DFT results

WO3 glass, reaction W-O + NH3 → W-NH2 + H-O of one molecule with one W-O bond, single site chosen for a low-energy product: bond length 1.83 Å, W under attack with 6 O neighbors, departing O with 2 W neighbors and a bond angle of 112° by rev-vdW-DF2 on r2SCAN+rVV10 geometries (remark: the same calculation in r2SCAN+rVV10 missed its lab check on reaction energies; a learned potential made the glass; other bonds change too; its cells are open ones, with large voids; the search is unsure in glasses with a metal; the attacked bond doesn't fully break) => net reaction energy E_rxn (reference: molecule in vacuum and empty glass matrix, negative values favorable) -0.53 eV
reaction Hf(N(CH3)2)3(Cp)* → Hf(N(CH3)2)2(Cp)* + N(CH3)2* on Hf/N-terminated HfN(100) by r2SCAN+rVV10//rev-vdW-DF2 (remark: this method puts whole depositions too far uphill) => reaction energy at infinite separation of the adsorbed species -1.02 eV
Si(100)(2×1) with two H atoms per dimer (one on each Si), etch step (*Si)2SiI2 → the surface without it + SiI2(g) (SiI2 leaving; once the site has reacted with 1 HI), computational cell spanning 1.18 nm² in the surface plane by rev-vdW-DF2//r2SCAN+rVV10 (remark: r2SCAN+rVV10 missed its lab check on desorption) => rxn energy (to sep. products) 2.80 eV
elementary step CHOH* + * → COH* + H* on NiAl(100) with Al termination by RPBE//rev-vdW-DF2 (remark: not checked against measurements) => reaction energy at infinite separation of the adsorbed species 0.21 eV
β phase of the clean GaAs(001)-c(4×4) surface, reaction AsH2C(CH3)3(g) → AsHC(CH3)3* + H* (dissociative adsorption) at the two atoms of one dimer (bare As and bare As), dimer in the middle position of its block, in-plane cell area 1.28 nm² by rev-vdW-DF2//r2SCAN+rVV10 (remark: not checked against measurements; other bonds change too) => energy of reaction, from isolated reactants to product 0.46 eV
CCHCCCHCHCC* → CHCCCHCHCC* + C* on Rh(100) by r2SCAN+rVV10//rev-vdW-DF2 (remark: not checked against measurements) => reaction energy at infinite separation of the adsorbed species -0.80 eV
HCOOH(ads) → HCOO(ads) + H(ads) on Mo(321) at a Br precoverage of 6.3 nm⁻², 1.11 nm² of surface per periodic cell by RPBE//rev-vdW-DF2 (remark: not checked against measurements) => reaction energy at infinite separation of the adsorbed species -1.24 eV
bond-breaking step CH3OH* → CH2OH* + hydrogen adatom on iridium (111) with a preadsorbed CO density of 7.8 nm⁻², 1.03 nm² of surface per periodic cell by RPBE//rev-vdW-DF2 (remark: not checked against measurements; the layer rearranges into a higher form than its reference, and a lower one may exist) => reaction energy at infinite separation of the adsorbed species 0.28 eV
reaction Al(Me-amd)(CH3)* → Al(Me-amd)* + CH3* on Al/Cu-terminated θ-CuAl2(101), Me-amd: N,N'-dimethylacetamidinate by RPBE//rev-vdW-DF2 (remark: this method puts whole depositions too far uphill) => reaction energy at infinite separation of the adsorbed species 0.14 eV
the reaction SiH3CH3* → CH3* + SiH3* on Si-terminated NbSi2(10-12) precovered with 13.7 Si per nm², 1.53 nm² cell by r2SCAN+rVV10//rev-vdW-DF2 (remark: not checked against measurements; the surface itself rearranges; the layer rearranges into a higher form than its reference, and a lower one may exist; the layer has a lower arrangement that the search missed) => reaction energy at infinite separation of the adsorbed species -1.16 eV
threefold-coordinated (sp²) amorphous BN, reaction B-N + HCl → B-Cl + H-N of one molecule with one B-N bond, single 1.45 Å bond picked for low TS energy, attacked B 3-fold coordinated by N, leaving N 3-fold coordinated by B with its other bonds at 112° and 115° to this one by PBE0-D3(BJ) on r2SCAN+rVV10 geometries (remark: the same calculation in r2SCAN+rVV10 missed its lab check on reaction energies; the glass is a bond-switching model; the molecule falls apart with next to no barrier; the attacked bond doesn't fully break) => net reaction energy E_rxn (reference: molecule in vacuum and empty glass matrix, negative values favorable) -1.01 eV
reaction of adsorbed NH2 with adsorbed O to form adsorbed NH and adsorbed OH on the Si-terminated (110) facet of Mo5Si3 by RPBE//rev-vdW-DF2 (remark: not checked against measurements) => reaction energy at infinite separation of the adsorbed species 0.52 eV
the reaction CH3OH* → CH3* + OH* on Ru(10-15) precovered with 1.8 (EtCp) per nm², 1.69 nm² cell by RPBE//rev-vdW-DF2 (remark: not checked against measurements) => reaction energy at infinite separation of the adsorbed species -1.18 eV
decomposition of SiH2Cl2* to SiHCl2* + H* over silicon-terminated NiSi2(111) with preadsorbed nickel (15.6 atoms/nm²), 1.15 nm² of surface per periodic cell by rev-vdW-DF2 (remark: not checked against measurements; an adsorbed state may be short-lived; it may split as it lands) => reaction energy at infinite separation of the adsorbed species 0.10 eV
reaction Ru(acac)3* → Ru(acac)2* + acac* on Al/Ru-terminated RuAl(110), acac: acetylacetonate by rev-vdW-DF2 (remark: this method puts whole depositions too far uphill) => reaction energy at infinite separation of the adsorbed species -1.10 eV
amorphous SiO2 with 4.1 OH groups per square nanometer, reaction O-H* + O-SiHMe2* → (O)2SiMe2* + H2 (later ligand exchange; following O-H* + SiH2Me2 → O-SiHMe2* + H2; the grafted Si is bonded to one O of the surface), cell cross-section 1.45 nm² parallel to the surface by ωB97M-V//r2SCAN+rVV10 (remark: not checked against measurements; one patch of a glass that a learned potential made) => net reaction energy to the desorbed, separated products -0.60 eV, reaction energy ΔE before by-product desorption, products adsorbed -0.67 eV, E_des of the gaseous product 0.06 eV
clean InN(0001) with a 2×2 In-adatom reconstruction, reaction HCl(g) → Cl* + H* (dissociative adsorption; Cl goes to the In adatom and H to the In rest atom) at an adatom and the nearest rest atom (bare In and bare In), cell cross-section 1.30 nm² parallel to the surface by rev-vdW-DF2//r2SCAN+rVV10 (remark: not checked against measurements; its electronic state is in doubt; the path was followed in a higher electronic state) => energy of reaction, from isolated reactants to product -1.52 eV
bare (10-10) surface of AlN, etch step CF3I(g) → CF2 (on 1 Al) + F (on 1 Al) + I (on 1 Al), where the CF2 is held only through its F, with no bond from its C to the surface (CF3I breaking its C-I bond), computational cell spanning 0.93 nm² in the surface plane by RPBE//r2SCAN+rVV10 (remark: not checked against measurements; a far lower form of the product probably exists) => ΔE_rxn from isolated reactants to product -0.02 eV
Si4O5N2 glass, reaction Si-N + H2 → Si-H + H-N of one molecule with one Si-N bond, average of 3 typical bonds by r2SCAN+rVV10 (remark: this method missed its lab check on reaction energies; a learned potential made the glass; at some sites the attacked bond doesn't fully break) => net reaction energy E_rxn (reference: molecule in vacuum and empty glass matrix, negative values favorable) 1.42 eV
ZrO2 glass, reaction Zr-O + HBr → Zr-Br + H-O of one molecule with one Zr-O bond, single site chosen for a low-energy product: bond length 2.01 Å, Zr under attack with 7 O neighbors, departing O with 2 Zr neighbors and a bond angle of 146° by rev-vdW-DF2 on r2SCAN+rVV10 geometries (remark: the same calculation in r2SCAN+rVV10 missed its lab check on reaction energies; a learned potential made the glass; other bonds change too; the search is unsure in glasses with a metal; the molecule falls apart with no barrier; the attacked bond doesn't fully break) => net reaction energy E_rxn (reference: molecule in vacuum and empty glass matrix, negative values favorable) -0.26 eV
the reaction SiN(CH3)2* → N(CH3)2* + Si* on Mo/Si-terminated tetragonal MoSi2(110) by optB88-vdW//rev-vdW-DF2 (remark: not checked against measurements) => reaction energy at infinite separation of the adsorbed species 0.01 eV
CH3CH2CH3* → CH3CHCH3* + H* step on the (001) face of Al/Cu-terminated η2-CuAl, indexed with b < c < a by r2SCAN+rVV10//rev-vdW-DF2 (remark: not checked against measurements) => reaction energy at infinite separation of the adsorbed species 0.06 eV
reaction HCl* → Cl* + H* on Ni-terminated δ-Ni2Si(100) (axes b < a < c) precovered with 2.9 PF3 per nm², 1.05 nm² of surface per periodic cell by optB88-vdW//rev-vdW-DF2 (remark: not checked against measurements) => reaction energy at infinite separation of the adsorbed species -0.99 eV
reaction SiH* → H* + Si* on Si-terminated Mo3Si(110) precovered with 8.9 C per nm², 1.35 nm² of surface per periodic cell by optB88-vdW//rev-vdW-DF2 (remark: not checked against measurements; the surface itself rearranges; the layer rearranges into a higher form than its reference, and a lower one may exist; an adsorbed atom has sunk below the surface; an adsorbed state may be short-lived; may include a further rebuilding of the surface) => reaction energy at infinite separation of the adsorbed species -0.24 eV